* tetragonal ordered Ta₀.₅Nb₀.₅Mo₄ [P4/m], (1,1) superlattice: r²SCAN volume per atom 16.1 Å³ per atom
* FeB-type zirconium monogermanide: PBEsol volume per atom 18.4 Å³ per atom
* orthorhombic ScZrLaSi [Amm2], (1,1) superlattice: PET-MAD-S 1.6 (machine-learned potential) volume per atom 24.8 Å³ per atom
* triclinic ordered SnSe₀.₅S₀.₅ [P-1], (4,4) superlattice: rev-vdW-DF2 volume per atom 25.6 Å³ per atom